First-principles data

crystal; space group; case; method; minimum platinum–nitrogen separation within the combined coordination environment of Pt and its starting site [Å]; k_stretch(Pt–N) for the N closest to Pt among those adjacent to it or to its initial site [eV/Å²]; d(Pt–N) for the 2nd closest N neighboring Pt or its starting site [Å]; Pt–N stretching force constant for the 2nd nearest N atom among the neighbors of Pt and of its initial site [eV/Å²]; d(Pt–N) for the 3rd–4th closest N atoms among the neighbours of Pt and of its original site [Å]; longitudinal spring constant between platinum and its 3rd through 4th nearest nitrogen atoms among the neighbors of its relaxed and initial positions [eV/Å²]
wurtzite AlN; P63mc; Pt on Al's site, charge -3, Pt relaxed off the site; GGA-PBEsol; 2.10; 10.3; 2.14; 7.8; 2.45; 1.6